First-principles data

We ran PBEsol on HSE06 geometries on the Lu-Nb pair (LuHf–NbHf) in monoclinic hafnium(IV) oxide (charge +1, spin 1/2, about C1 symmetry, nucleus: Lu with 7 O at 2.15 to 2.33 Å, part of the defect, 2.33 Å from the atom with the most spin) and found that its N↑ − N↓ in the atom's Voronoi cell is 0.005 electrons.
When the reaction Rh(C2H4)2(Cp)* → Rh(cyclo[CCHCHCHCH])(C2H4)2* + H* on Rh(100) is calculated with harmonic transition-state theory on RPBE//rev-vdW-DF2 (remark: an adsorbate's ring lies on the surface, and has nearly left its metal; the barrier may be far too high, as the path may not begin at the reactant's lowest pose), the lg(k_fwd/s⁻¹) at 200 °C is 7.3, the lg(k_fwd/s⁻¹) at 300 °C is 8.1, the lg(k_fwd/s⁻¹) at 400 °C is 8.8 and the base-10 logarithm of the per-site reverse rate constant in s⁻¹ at 300 °C and unit coverages is 1.3.
When surface-bound Ni(CH3C(O)CHC(CH2)O) on NiAl (100), Al-terminated is calculated with r2SCAN+rVV10//rev-vdW-DF2 (remark: the same calculation in rev-vdW-DF2 missed its lab check), the energy of formation from Ni(s), CH4(g), H2O(g) and H2(g) is 2.17 eV.
We ran rev-vdW-DF2 on Ru(chd)(CO)3 adsorbed on Ru(10-15) precovered with 5.9 NH per nm² (1.69 nm² cell, chd: 1,3-cyclohexadiene) (remark: this method missed its lab check on clean surfaces; the layer rearranges into a higher form than its reference, and a lower one may exist; an adsorbed state may be short-lived; it may split as it lands; the search may have missed a lower arrangement of the layer; it binds differently on the clean surface) and found that its change in adsorption energy relative to the clean surface (positive = weaker binding) is 1.66 eV.
We ran r2SCAN on r2SCAN+rVV10 geometries on a surface Ta atom (bonded to 5 N, and to As of the adsorbate; 0.6 Å below the adsorbate-free surface's top heavy atom) beside intact adsorbed AsH3 on adsorbate-free cubic-phase TaN(100) with structural distortion (areal coverage of 0.65 per square nanometer) (remark: the thin slab distorts; the surface is metastable, as it has a lower form; at best metastable, as a reacted form is lower) and found that its Bader effective charge of tantalum in the ground state is 1.78 e and its Bader charge on Ta in the core-hole state, including the charge of the hole is 1.27 e.
When an interstitial Co atom (Co_i) in stibnite diantimony trisulfide (Pnma) is calculated with r2SCAN+rVV10 with HSE06 band edges (remark: a lower state may be missing; such peaks were too low in GaN), the luminescence peak if a centre of charge +2 captures an electron radiatively is 0.46 eV.
When an In atom (bonded to 5 O; to 6 O without the defect; 2.80 Å from the defect) at an O vacancy holding two H (charge 0; as two H on metals; the missing O was bonded to 3 In and 1 Zn; nearest metals In at 2.2 Å, Zn at 2.2 Å, In at 2.3 Å, In at 2.5 Å and Ga at 3.2 Å) in amorphous mixed oxide of indium, gallium and zinc in the atomic proportions 4:1:1 is calculated with r2SCAN (remark: not checked against measurements; a learned potential made the glass; with the core hole its sign may differ), the In 1s binding energy shift in the initial-state approximation, relative to the In mean in the pristine film is 0.28 eV and the defect-induced initial-state shift in the In 1s binding energy of the same atom is 0.07 eV.
We ran r2SCAN+rVV10 on r2SCAN geometries on one impact of a neutral 25 eV Ar atom on α-cristobalite SiO2(101) surface with 4.9 F atoms per nm² (0° incidence, line of flight 0.67 Å from F located 0.9 Å above the top and 1.21 Å from Si located 0.6 Å under the top, surface temperature 0 K, at the frame of greatest force on the projectile) (remark: not checked against measurements; one trajectory, not a mean) and found that its potential energy change ΔE_pot from the resting slab and far-off projectile is 8.86 eV.
We ran harmonic transition-state theory on RPBE//rev-vdW-DF2 on the dissociation of adsorbed SiH3Cl into adsorbed SiH2Cl and H on the Br-covered, Si-terminated NbSi2(10-12) surface (6.5 Br nm⁻²) (slab cell with a surface area of 1.53 nm²) (remark: the surface itself rearranges; the layer rearranges into a higher form than its reference, and a lower one may exist; getting through the layer probably has a higher barrier; the reactant is unbound in this method, so this means little) and found that its lg(k_fwd/s⁻¹) at 200 °C is -2.8, its lg(k_fwd/s⁻¹) at 300 °C is -0.4 and its lg(k_fwd/s⁻¹) at 400 °C is 1.3.
When a C atom (bonded to 3 H and Si) of intact adsorbed SiMe3Cl on AlN(0001), with three F for every four top Al atoms (coverage 1.00 per nm²) is calculated with r2SCAN on r2SCAN+rVV10 geometries (remark: the slab has an unscreened polarization field; at best metastable, as a reacted form is lower; a bond of the surface opens), the Bader effective charge of carbon in the ground state is -0.86 e, the Bader charge on C in the core-hole state, including the charge of the hole is -1.44 e and the Bader electrons gained by the adsorbate upon core-hole creation (overestimates the charge transfer) is 0.13.
We ran HSE06 on r2SCAN geometries on an In atom (bonded to 6 O; 2.81 Å from the defect) at an O vacancy holding two H (charge 0; as two H on metals; the missing O was bonded to 4 In; nearest metals In at 1.9 Å, In at 2.1 Å, In at 2.4 Å, In at 2.6 Å and In at 3.4 Å) in amorphous In-Zn-O with In:Zn = 2:1 (remark: such values missed their lab check, which had only other elements; a learned potential made the glass) and found that its ¹¹⁵In quadrupole coupling C_Q (eQV_zz/h) is 142 MHz.
We ran B2GP-PLYP-D3(BJ)//ωB97X-D3(BJ) on the gas-phase dissociative electron attachment e⁻ + SbMe2Ph → SbMe2 + Ph⁻ (remark: not checked against measurements) and found that its thermochemical threshold Eth(0 K) is 1.96 eV.
We ran rev-vdW-DF2 on the band of the Al-C stretch of CH3 bonded to Al (mixed with the motion of the slab's own bonds; one mode per cell) at the reacting site after the step AlMe2* → AlMe* + Me* (earlier: AlMe3 monomer dissociates at its bond to Me) on adsorbate-free amorphous InGaZnO4 (1.2 nm² per periodic cell) (remark: such values missed their lab check in r2SCAN+rVV10; one small patch, and a learned potential made the glass; the product may have lower forms) and found that its harmonic frequency ω is 625 cm⁻¹.
When interstitial Ta in Ga3AlP4 (P-43m) (an ordered alloy) is calculated with r2SCAN, the Bader charge on Ta for defect charge state q = +4 is 1.49 e, the Bader charge on Ta for defect charge state q = +2 is 1.13 e, the Bader charge on Ta for defect charge state q = +1 is 1.00 e, the Bader charge on Ta for defect charge state q = 0 is 0.84 e and the Bader charge on Ta for defect charge state q = -1 is 0.71 e.
When the B-F pair (BGa–FN) in wurtzite gallium mononitride (charge +1, spin 1/2, about C1 symmetry, nucleus: N with 4 Ga at 1.93 to 1.95 Å, 1.95 Å from the atom with the most spin) is calculated with HSE06 (remark: this charge is never the stable one), the integrated p spin density inside the atomic PAW sphere is 0.041 electrons.
We ran optB88-vdW//rev-vdW-DF2 on CH3CHNCH3(ads) on the mixed Ni–Si termination of NiSi(010) (unit cell edges b < a < c) (remark: the same calculation in rev-vdW-DF2 missed its lab check) and found that its Ead (negative = bound) is -2.23 eV and its formation energy (gas-phase references: CH4, NH3, H2) is 1.18 eV.
We ran ωB97M-V with measured sublimation enthalpies and rev-vdW-DF2's formation energy of the solid on the reaction ScCp3(g) + SiH3CH3(g) → ScSi(s) + 43/14 CpH(g) + 9/14 CH4(g) (remark: this method missed its lab check) and found that its ΔH_298K for the reaction is 1.66 eV.
We ran HSE06 on Sc replacing Si (ScSi) in β-trisilicon tetranitride (charge 0, spin 1/2, about Cs symmetry, nucleus: Si with 4 N at 1.66 to 1.77 Å, 3.61 Å from the atom with the most spin, mean of 2 alike) (remark: the isotropic part lacks core polarization) and found that its isotropic part of the ²⁹Si hyperfine tensor is 3.92 MHz and its ²⁹Si anisotropic HFCC A_aniso (A∥ = A_iso + 2A_aniso) is -0.29 MHz.
We ran r2SCAN molecular dynamics on one impact of a neutral 35 eV Ar atom on F-bearing amorphous Al2O3, rearranged (incidence normal to the surface, impact site 0.1 Å from the uppermost Al atom, passing 0.84 Å from F sitting 1.3 Å above the top and 0.10 Å from Al sitting at the top, target at 0 K, depths relative to the host's topmost atom, positive down) (remark: one trajectory, not a mean; a learned potential made the glass) and found that its depth of the projectile at t = 31.2 fs is -1.34 Å, its depth of the projectile at t = 46.4 fs is -1.07 Å, its depth of the projectile at t = 66.8 fs is -1.16 Å, its depth of the projectile at t = 93.5 fs is -1.51 Å, its depth of the projectile at t = 118.8 fs is -1.98 Å and its depth of the projectile at t = 142.5 fs is -2.43 Å.
When the ligand transfer F* + GaCl3 → Cl* + GaFCl2, which hands Cl to a top In atom (originally bonded to 6 F) on InF3(01-12) facet (1.17 nm² slab cell) is calculated with r2SCAN+rVV10 (remark: this method missed its lab check on barriers; a higher saddle may lie on the way), the Ea from the adsorbed state is 0.74 eV, the transition-state energy relative to the separated reactants is -1.07 eV and the reverse activation energy from the adsorbed products is 0.12 eV.
We ran r2SCAN on an O atom (of a hydroxyl; neighbours Ga at 1.95 Å (which has 3 O), In at 2.16 Å (5 O); H at 1.015 Å; 1.02 Å from the defect) at interstitial H (charge -1; as a hydroxyl; nearest metals Ga at 2.3 Å, In at 2.4 Å, Ga at 2.6 Å, In at 2.6 Å and In at 3.4 Å) in amorphous In-Ga-O with In:Ga = 3:1 (remark: not checked against measurements; a learned potential made the glass; it may ionize in a larger cell; metals trap two of the electrons, and in HSE06 such forms are almost never as stable as charge +1; without the cell's charged background, about 0.2 eV higher per unit of positive charge; with the core hole its sign may differ) and found that its O 1s binding energy shift in the initial-state approximation, relative to the O mean in the pristine film is -0.07 eV and its defect-induced initial-state shift in the O 1s binding energy of the same atom is 0.45 eV.
We ran HSE06 on an O vacancy with added H near the interface of amorphous HfO2 on amorphous SiO2 (2.0 Å into the amorphous HfO2 from interface 1) (remark: one site in one model; includes a wider rearrangement of the stack; not checked against measurements) and found that its Eb(H) referenced to H interstitial 3.8 Å inside a-HfO2, bound > 0, EF = EC of a-HfO2 is -0.24 eV.
We ran optB88-vdW//rev-vdW-DF2 on the reaction Zr(CH3)2Cp2(g) + 3 SiH2I2(g) → ZrSi2(s) + CpH(g) + SiI4(g) + 7/2 C2H4(g) + 2 HI(g) (remark: this method missed its lab check, putting depositions too far uphill) and found that its reaction energy from total electronic energies is 2.60 eV, its reaction Gibbs energy at 200 °C with all gaseous species at partial pressures of 1 bar is 0.44 eV, its reaction Gibbs energy at 300 °C with all gaseous species at partial pressures of 1 bar is -0.02 eV and its reaction Gibbs energy at 400 °C with all gaseous species at partial pressures of 1 bar is -0.47 eV.
We ran LAK on r2SCAN geometries on an In atom (neighbours O at 2.04, 2.08, 2.32, 2.38 and 2.52 Å; H at 1.87 Å; nearest metal In at 3.09 Å; 1.87 Å from the defect) at interstitial H (charge -1; as H on metal; nearest metals In at 1.9 Å, In at 1.9 Å, In at 2.3 Å, In at 3.0 Å and Zn at 3.6 Å) in amorphous In-Zn-O with In:Zn = 5:1 (remark: such values missed their lab check, which had only other elements; a learned potential made the glass; usually not the lowest form at this charge) and found that its ¹¹⁵In quadrupole coupling C_Q (eQV_zz/h) is 280 MHz and its η (EFG) is 0.21.
When F replacing O (FO) in cubic lanthanum sesquioxide is calculated with r2SCAN, the Bader charge on F for defect charge state q = +1 is -0.84 e.
When a complex of vanadium replacing Si and a missing C atom in 4H-carborundum (most favourable atomic arrangement for each defect charge) is calculated with HSEsol (remark: not checked against measurements), the lowest eigenvalue of the elastic dipole tensor in charge state +1, with the Fermi level at the VBM (positive for lattice expansion) is -5.0 eV, the middle eigenvalue of the elastic dipole tensor, charge state +1, EF at the valence band maximum (positive for lattice expansion) is 2.1 eV and the largest principal elastic dipole component, q = +1, Fermi level referenced to and set at the VBM (positive sign for lattice dilation) is 2.1 eV.
When a Cl atom (bonded to Ta) of intact adsorbed TaCl5 on bare TiN(100) surface (areal coverage of 0.86 per square nanometer) is calculated with r2SCAN ΔSCF on r2SCAN+rVV10 geometries (remark: not checked against measurements; a charge-transfer final state, so the main line may lie higher), the ΔEB(Cl 2p3/2) + Φ(adsorbate-free surface), relative to the average over 5 Cl bonded to Ta in gaseous TaCl5 is -5.32 eV and the final-state (screening) part of the Cl 2p3/2 shift (relative to Cl bonded to Ta in gaseous TaCl5, a mean over 5 such atoms, after adding the adsorbate-free surface's work function) is -1.81 eV.
We ran r2SCAN on a Ga atom (bonded to 4 O; 3.34 Å from the defect) at an O vacancy (charge +2; the missing O was bonded to 2 In and 1 Ga; nearest metals In at 2.2 Å, Ga at 2.8 Å, In at 3.0 Å, Zn at 3.2 Å and Ga at 3.3 Å) in amorphous mixed oxide of indium, gallium and zinc in the atomic proportions 1:3:2 (remark: such values missed their lab check; a learned potential made the glass) and found that its ⁷¹Ga NMR quadrupolar coupling parameter C_Q is 14.5 MHz and its η (EFG) is 0.79.
We ran HSE06 on r2SCAN geometries on an O atom (bonded to 3 Ga at 1.83 to 2.30 Å) in amorphous In-Ga-O with In:Ga = 1:5 (pristine, quenched model 6) (remark: such values missed their lab check; a learned potential made the glass) and found that its oxygen-17 quadrupolar coupling C_Q is 5.73 MHz.
When Ta replacing Al (TaAl) in monoclinic Al7BN8 (Cm) (atomically ordered alloy, substitution at the 4b Wyckoff site, 4 neighbouring N atoms, average site–N distance 1.90 Å) is calculated with HSE06 (remark: spin-orbit coupling matters here, and is left out; less sure for a partly filled d or f shell; the carriers may be the host's own; a charge may not be stable; the host's gap may be too narrow), the trap level Et − Ev (−/2−) is 4.74 eV and the trap depth Ec − Et (−/2−) is 0.31 eV.
We ran ωB97X-D3(BJ) on the product adduct in the gas-phase ligand-exchange reaction of MoH(O)2Cl with SiH4 to give MoH2(O)2 and SiH3Cl (2S+1 = 1) and found that its Si–Cl separation for the bond created by the reaction is 2.11 Å and its bond order (Mayer) of the Si–Cl bond formed on going from reactants to products is 0.93.
When N on O's site next to Ti on Zr's site in monoclinic ZrO2 (P21/c) (charge 0, spin 1/2, on the O site with 3 Zr at a mean 2.09 Å, about C1 symmetry, nucleus: Zr with 6 O at 2.05 to 2.25 Å and 1 N at 2.18 Å, 2.18 Å from the atom with the most spin) is calculated with r2SCAN on HSE06 geometries (remark: this charge is never the stable one), the N↑ − N↓ in the atom's Voronoi cell is 0.001 electrons.